crystal, symmetry, system, functional, remark, result
AgPd₃Zn₄, R3̄m, at 6 GPa, DFT-LDA, -, calculated E_g 0.00 eV
AgAuTl₆, R3̄m, -, PET-OMAD-S (machine-learned potential), -, E_f 0.11 eV atom⁻¹
S₂Se₂SnZr, -, sheet, DFT (PBEsol), doubtful, electron work function 6.02 eV
GeSi11, Pmm2, -, DFT (PBEsol), without LO-TO splitting, highest Γ-point phonon frequency 505 cm⁻¹